1. In2Au2O3S3 (C2): DFT (PBEsol) formation energy from the elements -0.55 eV per atom